Simulation summary

zinc-blende Si0.5Ge0.5 was studied in GFN1-xTB (tight binding), where its Hill-averaged shear modulus G_H equals 38.81 GPa, its Young's modulus (Voigt–Reuss–Hill average) equals 99.55 GPa and its relative energy vs. the Pmna polymorph equals 18.47 meV per atom.